Computed values

GGA-PBEsol predicts that BaSrAu₆Ga₄ (No. 191) has an enthalpy of mixing ΔH_mix from the P6/mmm end members SrAu₃Ga₂ and BaAu₃Ga₂ of 2.408 meV/atom.